Computed values

Sc2Sr3TeO9 in P-3m1 was studied in r²SCAN, where its conduction-band effective mass equals 1.10 mₑ.
Within r²SCAN, Cu3Pt4Fe in P4/mmm is found to have an average Bader volume of Fe of 9.4 Å3, an average Bader volume of Pt of 17.2 Å3 and an average Bader volume of Cu of 10.2 Å3.